Q: What does r2SCAN + SOC give for monoclinic C₄H₅CuN₂S₃ [P2₁/c, No. 14]?
A: The hole-band spin splitting is 0.00 meV, the spin-splitting parameter α of the valence band is 0.00 eV Å, the magnitude of the conduction-band spin splitting is 0.00 meV and the CB spin-splitting coefficient α is 0.00 eV Å.

Q: What does DFT-r2SCAN give for tetragonal Al1 Au2 Sc3 [P4/mmm, No. 123]?
A: The dNN(Sc–Au) is 2.86 angstrom and the dNN(Sc–Al) is 2.94 angstrom.